* amorphous InGaZnO4 of low density (5.24 g/cm³), In atom (neighbours O at 2.07, 2.13, 2.15, 2.16 and 2.21 Å; nearest metal Ga at 3.18 Å; 4.75 Å from the defect) at an O vacancy (charge +1; the missing O was bonded to 2 Ga and 1 Zn; nearest metals Ga at 1.8 Å, Ga at 1.8 Å, Zn at 2.1 Å, Zn at 2.9 Å and Zn at 3.6 Å): DFT-r2SCAN (remark: a learned potential made the glass; the structure isn't a minimum in HSE06; this form is never the stable one in HSE06) s-orbital spin population in the atom's PAW sphere 0.002 electrons, l = 1 projected spin population in the atom's PAW augmentation sphere 0.001 electrons, net spin of d character in the atom's projector augmented-wave sphere 0.000 electrons